Simulation summary

| compound | space group | system | method | remark | result |
|---|---|---|---|---|---|
| amorphous Ga2O3 | - | H atom (neighbours Ga at 1.69 Å (which has 4 O), Ga at 1.69 Å (3 O); nearest O at 2.52 and 2.60 Å) at an O vacancy holding one H (charge 0; as H on metal; the missing O was bonded to 3 Ga; nearest metals Ga at 1.7 Å, Ga at 2.0 Å, Ga at 2.2 Å, Ga at 3.0 Å and Ga at 3.4 Å) | LAK on r²SCAN geometries | a learned potential made the glass; this form is never the stable one in HSE06 | s-orbital spin population in the atom's PAW sphere 0.026 electrons |
| uncovered W(110) surface | - | reaction MoO2Cl2 → MoOCl2* + O* (dissociative adsorption), 1.13 nm² slab cell | r²SCAN+rVV10 | this method missed its lab check on barriers; a barrierless path may exist; a higher saddle may lie on the way; a lower path may exist; a structure isn't fully relaxed; the saddle covers only a later part of the step | activation barrier relative to the start of the reaction pathway 0.02 eV; energy of the transition state above the separated reactants -5.29 eV; activation energy for the back reaction 0.14 eV |
| α-cristobalite SiO2(101) with 4.9 Q3 silanols (single Si-OH) per nm² | - | reaction O-H* + Hf(OEt)4 → O-Hf(OEt)3* + EtOH (first ligand exchange), 1.63 nm² slab cell | HSE06-D3(BJ)//r²SCAN+rVV10 | r2SCAN+rVV10 missed its lab check on barriers; no saddle was found; the barrier from the intact adsorbed state is unknown | energetic span δE, max(Ej − Ei) with state j after state i, desorption included 0.86 eV |
| Ni2Al3 | P-3m1 | C trapped at a vacancy of Al, the lowest of the inequivalent Al sites, C next to 4 Ni and 1 Al, including the vacancy's formation, C taken from CH4 with release of H2, removed Al referred to the pure element | r²SCAN+rVV10 on rescaled r²SCAN geometries | not checked against measurements | energy of solution ΔE_sol (ZPE not included) 5.71 eV; dissolution energy with r2SCAN zero-point correction 5.09 eV |
| Zn and Mo co-doped wurtzite AlN (12.5% and 4.17% of cation sites, respectively) | - | zero external stress, random alloy modelled by one Al40Zn6Mo2N48 SQS | LDA | the gap is narrow, which makes responses unsure | piezoelectrically stiffened longitudinal sound velocity along the c axis 9.41 km s⁻¹ |
| Hg | P6/mmm, No. 191 | DFT-r2SCAN optimised crystal structure | HSE06 | the lattice has imaginary phonons at 295 K in one or more functionals | ballistic conductance per unit area across the (0001) plane 0.237 ×10¹⁵ S/m²; ballistic conductance per unit area across the (10-10) plane 0.299 ×10¹⁵ S/m²; ballistic conductance per unit area across the (11-20) plane 0.299 ×10¹⁵ S/m²; ballistic conductance per unit area across the (10-11) plane 0.260 ×10¹⁵ S/m² |
| removal of one neutral NH3 fragment from the free NbF5(NH3)⁻ ion to leave NbF5⁻ | - | - | ωB97M-V//ωB97X-D3(BJ) | not checked against measurements | E_diss at 0 K 0.64 eV |
| molybdenum (110) surface, bare before adsorption, with 3.6 × 10¹⁴ H atoms/cm² adsorbed | - | lateral cell area of 0.84 nm² | r²SCAN+rVV10 | - | number of broken back bonds per cell 0.0 |
| NF3 + O⁻ channel of DEA to gaseous F3NO | - | - | CCSD(T)//ωB97X-D3(BJ) | not checked against measurements | thermochemical onset at 0 K 1.41 eV |
| amorphous InGaZnO_x (In/Ga/Zn molar ratio 2/1/1) | - | O atom (bonded to 2 In and 2 Zn; 3.37 Å from the defect) at interstitial H (charge -1; as H on metal; nearest metals Ga at 1.8 Å, In at 2.1 Å, Zn at 2.6 Å, Zn at 2.7 Å and In at 3.0 Å) | LAK on r²SCAN geometries | such values missed their lab check; a learned potential made the glass; usually not the lowest form at this charge | oxygen-17 quadrupolar coupling C_Q 2.04 MHz |
| Ru(0001) (clean surface) | - | C atom (bonded to 3 H and C; one of 2 alike) of intact adsorbed acetone, adsorbate coverage of 0.99 per nm² | r²SCAN ΔSCF on r²SCAN+rVV10 geometries | - | C 1s binding energy (referenced to the Fermi level, calibrated to one measured line) 284.41 eV |
| unsupported 8-cation-layer (011) slab cleaved from ferroelectric o-ZrO2 (Pca21) | - | top and bottom surfaces each with 3 adsorbed H2O per 38 Å² cell, polar direction c | LDA on r²SCAN+rVV10 geometries | not checked against measurements | E(parent bulk) − E(monoclinic P21/c bulk) 40.1 meV per cation |
| polar Pca2₁ HfO2 containing La on 6.25% of cation sites together with compensating O-site vacancies on 1.56% of O sites | - | zero stress, single Hf30La2O63 SQS, single domain, axis 1 ∥ long axis, axis 3 ∥ P (fluorite reference) | PBEsol | not checked against measurements | d33 -2.3 pm/V; d31 -2.9 pm/V; d32 -2.2 pm/V; d15 -3.6 pm/V; d24 7.2 pm/V; effective piezoelectric coefficient d33,f of a clamped film along c -3.93 pm/V |
| amorphous InGaZnO4 of low density (5.24 g/cm³) | - | O atom (neighbours Ga at 2.00 Å (which has 5 O), Zn at 2.03 Å (5 O), Zn at 2.08 Å (4 O), In at 2.10 Å (4 O); 2.91 Å from the defect) at an O vacancy (charge +2; the missing O was bonded to 1 In, 1 Ga and 1 Zn; nearest metals In at 2.6 Å, Zn at 2.9 Å and Zn at 3.4 Å) | LAK with a full core hole on r²SCAN geometries | such values missed their lab check; a learned potential made the glass; includes a lasting rearrangement of the glass | shift in the O K-edge absorption threshold with respect to the same atom without the defect -1.58 eV; centre-of-gravity shift of the O K-edge absorption spectrum with respect to the same atom in the defect-free cell -0.34 eV |
| theta-Al2O3 | C2/m | N on O's site next to a vacancy of Al, charge +3, at a 3-fold site of O, Cs symmetry, local vibrational mode: the highest of 2 | r2SCAN | its lab check passed, but had no case like this | Δω_harm (¹⁴N → ¹⁵N at the defect N) -26.9 cm⁻¹ |
| adsorbed ruthenium cluster of 5 atoms on the clean W-terminated WC(0001) surface | - | lowest-energy 3D or upright configuration | r²SCAN+rVV10 | - | shortest intracluster Ru–Ru distance 2.54 Å; shortest adsorbate–W(surface) distance 2.38 Å; net atomic charge summed over the cluster, Bader method -1.49 e; Hirshfeld-partitioned net spin moment on the supported cluster 3.4 μB; cluster/support interaction energy with the isolated cluster kept at its adsorbed geometry (positive for attraction) 15.54 eV |